Computed values

Formula & Space group & Case & Theory & Result \\
\hline
monoclinic MnFe3 & P2/m & [001]–[010] shear strain: +3.38% & MS2 & density of states within about 0.2 eV of the Fermi energy 0.685 states/eV per atom; mean carrier speed at the Fermi energy 4.080 10⁵ m/s; spin polarization near the Fermi level 26.97 %; largest local magnetic moment (spin contribution) 2.159 Bohr magnetons \\
TiSnS4 & Cmmm & - & GGA-PBEsol & density of states within about 0.2 eV of the Fermi energy 0.142 states/eV per atom \\
trigonal AuBiS2 & P3m1 & at the lattice parameters of AuBiSe2 & PBEsol+D3(BJ) & density of states within about 0.2 eV of the Fermi energy 0.238 states/eV per atom; mean carrier speed at the Fermi energy 3.868 10⁵ m/s \\
cubic Te & Pm-3m & uniaxial [110] strain of -2% & DFT-LDA & density of states within about 0.2 eV of the Fermi energy 0.591 states/eV per atom; mean carrier speed at the Fermi energy 15.16 10⁵ m/s \\